trigonal ordered In<sub>0.5</sub>Al<sub>0.5</sub>N (space group P3m1, trigonal) by DFT-LDA -> atomic volume 12.7 Å³ per atom
HfZrTi2O8 (space group C2/m) by SevenNet-0 (machine-learned potential) -> atomic volume 10.4 Å³ per atom